Calculated properties

According to r²SCAN, δ-K$_{3}$AlF$_{6}$ has a d$_{NN}$(Al–F) of 1.81 angstrom and a d$_{NN}$(K–F) of 2.47 angstrom. According to r²SCAN, Ti$_{8}$Mo$_{2}$Mn (C2/m) has a magnetization M of 0.00 Bohr magnetons per atom.